[ωB97M-V//PBE0-D3(BJ)] gas-phase reaction VH4 → VH3 + H (remark: not checked against measurements): reaction enthalpy for bond cleavage at 298 K = 161.0 kJ mol⁻¹, reaction Gibbs free energy at 298 K and 1 bar = 128 kJ mol⁻¹, reaction Gibbs free energy at 500 K and 1 bar = 105 kJ mol⁻¹, reaction Gibbs free energy at 700 K and 1 bar = 83 kJ mol⁻¹
[r²SCAN+SOC + Boltzmann transport with a constant mean free path] hexagonal LaCuSi (#194), r2SCAN lattice parameters and atomic positions (remark: not checked against measurements): transverse Lorentz-force magnetoresistance Δρ/ρ (mean over three axes, B × MFP = 100 T nm) = 2.6 %, transverse Lorentz-force magnetoresistance Δρ/ρ (mean over three axes, B × MFP = 1000 T nm) = 60 %, orbital Δρ_∥/ρ_0 averaged over three axes at Bℓ = 100 T·nm = 0.27 %, orbital Δρ_∥/ρ_0 averaged over three axes at Bℓ = 1000 T·nm = 4.4 %
[ωB97M-V//ωB97X-D3(BJ)] dissociative electron ionisation of an isolated SiCl₂(OH₂) molecule into SiCl(OH₂)⁺, atomic chlorine and 2 outgoing electrons (remark: not checked against measurements): thermochemical threshold E_th(0 K) = 10.65 eV
[PBE0-D3(BJ)//ωB97X-D3(BJ)] reaction RuH(PF₃)₂(g) → Ru(PF₃)₂(g) + H(g) (remark: not checked against measurements; a ground state's spin is unsure): BDE(0 K) = 2.71 eV